interstitial hydrogen close to the interface between Al2O3 and Al0.25Ga0.75N(0001), in a-Al2O3, 4.8 Å from interface 1 with the Ga face (0001) of Al0.25Ga0.75N, relaxed with 1 O bond(s) at charge +1 and 1 Al bond(s) at charge -1
functional: HISS
remark: one site in one model; shallow levels aren't counted
lowest-energy charge state with the Fermi level at the Al0.25Ga0.75N valence band edge: 1 e
most stable defect charge when the Fermi energy is at the bottom of the Al0.25Ga0.75N conduction band: -1 e

V_N–2H complex near the interface of SiO2 on the polar Al0.25Ga0.75N faces, Al0.25Ga0.75N side of interface 1 with SiO2 (Al0.25Ga0.75N(0001), metal polarity), distance 1.3 Å
functional: r²SCAN
remark: one site in one model; shallow levels aren't counted; the passivant doesn't stay bonded at the defect; the defect moves or rebonds away from this site; includes a wider rearrangement of the stack; its depth differs with its charge
lowest-energy charge state with the Fermi level at the Al0.25Ga0.75N valence band edge: 3 e
most stable defect charge when the Fermi energy is at the bottom of the Al0.25Ga0.75N conduction band: -1 e

gallium vacancy near the interface of Si3N4 with the two polar faces of Al0.25Ga0.75N, d = 3.9 Å from interface 2 into Al0.25Ga0.75N, (000-1) N-face of Al0.25Ga0.75N abutting Si3N4, NN: 4 N
functional: r²SCAN
remark: one site in one model; shallow levels aren't counted; a nearby site is lower; a lower state of another sort isn't counted; the defect moves or rebonds away from this site
lowest-energy charge state with the Fermi level at the Al0.25Ga0.75N valence band edge: 3 e
most stable defect charge when the Fermi energy is at the bottom of the Al0.25Ga0.75N conduction band: -3 e